DFT results

| Formula | Symmetry | Theory | Result |
|---|---|---|---|
| LiCmTiO4 | P4/nmm | r2SCAN meta-GGA | energy above hull 21 meV/atom; cohesive energy 6.28 eV/atom; density 7.32 g/cm³; net moment 0.00 μB per formula unit; formation energy with spin-orbit coupling -3.215 eV/atom |
| tetragonal FePt4Au | P4/mmm | r2SCAN meta-GGA | site moments (Fe) 3.37 μB |
| tetragonal MnCo2ZnN | P4/mmm | r2SCAN meta-GGA | mean interband ε2 from 800 to 2500 nm 23 |
| Li4PmHo3Se8 | R-3m | r2SCAN shifted to the HSE06 gap | refractive index at long wavelengths 2.48; electronic permittivity 6.16; refractive index at 589 nm 2.66; birefringence at long wavelengths 0.112; birefringence at 589 nm 0.154; onset of direct absorption at 1 per μm 3.38 eV |
| Ba2Pd6SnSb | C2/m | r2SCAN meta-GGA | field gradient Vzz (Ba) 4.36 ×10²¹ V/m²; field gradient's asymmetry (Ba) 0.31; quadrupole coupling size (Ba) 24.9 MHz; highest NQR line (Ba) 12.6 MHz; field gradient Vzz (Sn) -19.3 ×10²¹ V/m²; field gradient's asymmetry (Sn) 0.53 |
| K2NiF4-type dipotassium manganese tetrafluoride | - | r2SCAN+U | electrons per atom (filled shells, K 3p) 6.0; band centre from the valence band top (filled shells, K 3p) -12.77 eV; electrons per atom (filled shells, Mn 3d) 5.2; band centre from the valence band top (filled shells, Mn 3d) -1.76 eV; electrons per atom (filled shells, F 2p) 5.8; band centre from the valence band top (filled shells, F 2p) -4.08 eV |
| tetragonal Y4ScSb5 | I4/m | r2SCAN+rVV10 | shear modulus 40.5 GPa; Young's modulus 101 GPa; Poisson ratio 0.25; density 5.84 g/cm³; hydrostatic bulk modulus 66.5 GPa; universal anisotropy index 1.1 |
| HfZr2Fe9 | R-3m | r2SCAN meta-GGA | site moments (Hf) -0.52 μB; site moments (Zr) -0.69 μB |